* bare TiN(100) surface, reaction BuCCH → C6H9* + H* (by C-H scission, with the H going to the surface's N; BuCCH = 1-hexyne), slab cell with a surface area of 1.16 nm²: r2SCAN+rVV10 interatomic distance across the newly formed H–N bond in the relaxed product 1.04 Å